Simulation summary

We ran ωB97M-V//r2SCAN+rVV10 on the etch step *AsH2 + *AsH → *As + AsH3(g) (AsH3 forming from AsH2 and a neighbouring AsH; once the site has reacted with 3 HF) on bare In0.5Ga0.5As(110) surface (lateral cell area of 1.46 nm²) (remark: not checked against measurements; a better way to the gas may need less; the alloy is an ordered stand-in) and found that its reaction energy of the product desorption step is 0.94 eV.
When the reaction Mo(OH)* → Mo* + OH* on Si-terminated hexagonal MoSi2(10-11) is calculated with harmonic transition-state theory on optB88-vdW//rev-vdW-DF2 (remark: the same calculation in rev-vdW-DF2 missed its lab check on barriers; the saddle has no imaginary mode on a rigid slab), the log10(k_1/s⁻¹), forward step, T = 200 °C is 5.0, the log10(k_1/s⁻¹), forward step, T = 300 °C is 6.2, the log10(k_1/s⁻¹), forward step, T = 400 °C is 7.0 and the log10 of the reverse reaction rate per site in s⁻¹ at unit coverages and 300 °C is 9.5.
When the band of the scissor of NH2 bonded to Si (one mode per cell) at the reacting site before the step N-H* + SiMe3(NMe2) → N-SiMe3* + HNMe2 on α-cristobalite SiO2(101) slab bearing 4.9 NH2 per square nanometer of surface (lateral cell size 1.6 nm²) is calculated with PBEsol (remark: not checked against measurements; one of several forms of this termination; rough, from few k-points), the total in-plane IR intensity per cell (both components added) is 5.3 km/mol.
We ran r²SCAN on Na on Ta's site in ferroelectric LiTaO3 (R3c) and found that its unpaired electron number in the q = +4 state is 0.0, its unpaired electron number in the q = +3 state is 1, its unpaired electron number in the q = +2 state is 0.0, its unpaired electron number in the q = -1 state is 1, its unpaired electron number in the q = -2 state is 0.0 and its unpaired electron number in the q = -4 state is 0.0.
When H_i–H_i in 2H-tungsten(IV) sulfide (P63/mmc) (2H polytype, at the measured lattice, charge 0, C2h symmetry, local vibrational mode: the highest of 5, mainly a stretch of H-H) is calculated with PBEsol, the harmonic frequency is 3816 cm^-1.
We ran scalar-relativistic ωB97M-V on an isolated neutral Li–Zn atom pair (lowest state identified, atoms colliding head-on, vs. initial relative kinetic energy) (remark: not checked against measurements) and found that its internuclear separation at closest approach for E = 1 eV is 1.938 Å, its internuclear separation at closest approach for E = 3 eV is 1.586 Å, its internuclear separation at closest approach for E = 10 eV is 1.190 Å, its internuclear separation at closest approach for E = 30 eV is 0.889 Å, its internuclear separation at closest approach for E = 100 eV is 0.637 Å and its internuclear separation at closest approach for E = 300 eV is 0.433 Å.
We ran r²SCAN on the tetragonal P42/nmc phase of HfO2 with Si on 6.25% of the cation sublattice and charge-uncompensated vacancies on 3.12% of the O sublattice (σ = 0, single SQS configuration, Hf30Si2O62) (remark: not checked against measurements) and found that its shortest pseudocubic lattice parameter is 5.024 Å, its intermediate pseudocubic lattice parameter is 5.046 Å and its length of the longest pseudocubic cell edge is 5.199 Å.
We ran rev-vdW-DF2 on SiF3 adsorbed on the (10-12) facet of TaSi2 with Si as the terminating layer and found that its shortest adsorbate-to-substrate Si–Ta bond distance is 2.64 Å and its longest intra-adsorbate F-Si bond length is 1.62 Å.
We ran HSE06 on an unsaturated bond on a Si atom bonded to three O atoms, close to the interface of SiO2 on Si0.5Ge0.5(001) strained to match Si (at a depth of 3.2 Å in amorphous SiO2 from interface 2) (remark: one site in one model; one charge is only metastable; this method missed its lab check) and found that its Fermi level above the amorphous SiO2 VBM at which charge states 0 and -1 have equal formation energy is 5.44 eV and its conduction band minimum of amorphous SiO2 minus the (0/-1) charge transition level is 2.03 eV.
When the gas-phase dissociative electron attachment e⁻ + Fe(chd)(CO)2 → Fe(chd)(CO)⁻ + CO (chd: 1,3-cyclohexadiene) is calculated with ωB97M-V//ωB97X-D3(BJ) (remark: not checked against measurements; the double hybrid and the other functionals disagree; a ground state's spin is unsure), the reaction threshold energy from thermochemistry at 0 K is 0.31 eV.
We ran ωB97M-V//ωB97X-D3(BJ) on the gas-phase dissociative ionization e⁻ + SiH(OH)2 → SiH(OH) + OH⁺ + 2 e⁻ (remark: not checked against measurements) and found that its reaction threshold energy from thermochemistry at 0 K is 16.77 eV.
We ran transition-state theory on optB88-vdW//r2SCAN+rVV10 on the reaction HfCp(NMe2)3 → C11H22HfN3* + H* (by C-H scission; HfCp(NMe2)3 = (cyclopentadienyl)tris(dimethylamido)hafnium) at a full inhibitor layer of 1,2,4-triazole (bound by triazole → C2H3N3*; 2.7 per nm²) on bare W(110) surface (A = 1.48 nm², P = 10 Pa) (remark: not checked against measurements; a product has no bond to the surface, and might desorb; with estimated vibrations) and found that its base-10 logarithm of the reverse rate coefficient in s⁻¹ at 250 °C is 10.9.
We ran DD-r2SCAN on N on Si's site next to a vacancy of Si in diamond cubic Si (Fd-3m) (net spin 0 μB at charge +1 and 1 μB at charge 0) and found that its ΔQ (+1/0) is 3.53 amu^½ Å and its maximum atomic displacement between charge states +1 and 0 is 0.34 Å.
We ran detailed balance with unit sticking on rev-vdW-DF2 on BH2OC(CH3)(CHC(CH3)(O)) adsorbed on the Rh(211) surface (remark: this method missed its lab check on binding energies; some starts fell apart, so it may be short-lived) and found that its desorption rate constant at 200 °C, log10(k/s⁻¹) is -9.9, its desorption rate constant at 300 °C, log10(k/s⁻¹) is -4.8 and its desorption rate constant at 400 °C, log10(k/s⁻¹) is -1.4.
We ran harmonic transition-state theory on RPBE//rev-vdW-DF2 on MoO(CH2CHCH2)(a) → Mo(CH2CHCH2)(a) + O(a) on the Mo(321) facet and found that its log10(k_1/s⁻¹), forward step, T = 200 °C is 6.3, its log10(k_1/s⁻¹), forward step, T = 300 °C is 7.5, its log10(k_1/s⁻¹), forward step, T = 400 °C is 8.3 and its log10 of the reverse reaction rate per site in s⁻¹ at unit coverages and 300 °C is 5.6.
We ran transition-state theory with Eckart tunneling on r2SCAN-D4//ωB97X-D3(BJ) on the vapor-phase ligand metathesis of MoOCl3 with SiH(CH3)3 giving MoH(O)Cl2 and SiCl(CH3)3 (remark: not checked against measurements) and found that its log10 of the high-pressure-limit rate constant (cm³ molecule⁻¹ s⁻¹) at 100 °C is -19.1, its log10 of the high-pressure-limit rate constant (cm³ molecule⁻¹ s⁻¹) at 200 °C is -18.4, its log10 of the high-pressure-limit rate constant (cm³ molecule⁻¹ s⁻¹) at 300 °C is -17.9 and its log10 of the high-pressure-limit rate constant (cm³ molecule⁻¹ s⁻¹) at 400 °C is -17.5.